DFT results

Zr6Co4AgAu (I4/mmm), +1% uniaxial strain along [001] by hybrid DFT (HSE06) → mean atomic volume 17.1 Å^3/atom
Rh₈Mo (I4/mmm), (001) biaxial strain, ε = -1% by DFT-PBEsol → DOS near EF (about ±0.2 eV) 0.998 states/eV per atom, ΔE vs. the undeformed cell 4.398 meV/atom, average in-plane stress (σxx + σyy)/2 (tensile > 0) -4.883 GPa
Hf₂N₂O (I4/mmm) by MS0 → mean atomic volume 17.0 Å^3/atom
Zn₈Ta (I4/mmm) by DFT-PBEsol → theoretical band gap Eg 0.00 eV
MnPbO₂ (R3̄m) by DFT (r2SCAN) → maximum site-projected spin moment 4.510 μB
Al₂V (I4/mmm) by PBEsol+DMFT (remark: not the ground state) → largest lasting magnetic moment of any d shell in the paramagnetic regime 0.949 μB, largest equal-time local magnetic moment of any d shell 2.109 μB, m*/m_band 1.910
tetragonal cesium lead bromide, (001) biaxial strain, ε = +2.4% by BEEF-vdW (remark: doubtful: the result may have an error that comes from the set-up or the analysis) → me* 0.28 m0
VZrHfS₆ (P3m1), +6.75% shear deformation between [112̄0] and [11̄00] by rev-vdW-DF2 (remark: doubtful: the cells may differ in a second way, such as a distortion that only some of them made, so their differences needn't come from the stated change) → minimum distance from S to its nearest neighbors 2.319 angstrom
CaSnCl6 (P312) by DFT (r2SCAN) → lowest ω_opt(Γ) (< 0 if imaginary) 68.66 cm⁻¹
Ba₃OS₂ (P3̄m1), P3̄m1 ordering, 17% unlike pairs by DFT (r2SCAN) → ΔEf -2.48 eV per atom
Zn4S2SeTe (Pm), -0.8% biaxial strain in the (001) plane by DFT-PBEsol → directionally averaged hole effective mass (harmonic mean) 0.278 m0, ΔE vs. the undeformed cell 1.061 meV/atom, average in-plane stress (σxx + σyy)/2 (tensile > 0) -0.965 GPa
Al₂HfF₈ (C2/m), (010) biaxial strain, ε = -2% by G0W0+BSE → Eb (lowest direct exciton) 1.510 eV, EX (lowest bright state) 5.139 eV, refractive index at 589 nm including excitonic effects 1.567
wolframite-type magnesium tungstate (P2/c), -1.5% [010] uniaxial strain by hybrid DFT (HSE06) → d_max from W to its first coordination shell 2.116 angstrom, avg. transverse strain εT 0.432 %
Cu₄Ti (I4/m), (001) biaxial strain, ε = +4.5% by hybrid DFT (HSE06) → theoretical band gap Eg 0.00 eV
GaMnPd₂ (Fm3̄m), lattice fixed to that of Co₂MnGa by DFT (r2SCAN) → net magnetic moment μ 0.99 μB per atom
VNi₂Si (Pmc2₁) by DFT (r2SCAN) → DOS near EF (about ±0.2 eV) 0.700 states/eV per atom
CdSc2S4 (R-3m) by rev-vdW-DF2 → ΔEf -1.61 eV per atom
C₆H₁₄AgN₄O₁₂ (P1̄), (001) biaxial strain, ε = +1% by HSE06+D3(BJ) (remark: doubtful: the average over energy may be far from the value at the Fermi level itself, and can even change the other way) → DOS near EF (about ±0.4 eV) 0.076 states/eV per atom
Ni3AgIn4 (Im-3m) by DFT (r2SCAN) → a-axis lattice constant 6.390 angstrom, density ρ 9.460 g/cm³, average nearest-neighbor distance ⟨dNN⟩ 2.767 angstrom
AlNi₆S₂ (I4mm) by PET-OMat-S (machine-learned potential) → stiffness matrix element C44 68.63 GPa, Poisson's ratio (Voigt–Reuss–Hill average) 0.305, longitudinal sound velocity vl (polycrystalline) 5.866 km/s, polycrystalline transverse sound velocity 3.106 km/s, Debye temperature from elastic wave velocities 446.7 K
Ga₂Sc₃Na₃N₆ (P6̄), (0001) biaxial strain, ε = +0.8% by DFT (r2SCAN) → mean atomic volume 13.5 Å^3/atom
Al₃AuCoPdHf₃ (P6̄) by DFT (r2SCAN) → DOS near EF (about ±0.2 eV) 0.324 states/eV per atom
MgZrTe2 (P63/mmc) by SOGGA11 → B0 68 GPa
Fe₂CsP₂ (I4/mmm), lattice fixed to that of CsFe₂As₂ by r2SCAN+SOC (remark: doubtful) → net magnetic moment μ 0.25 μB per atom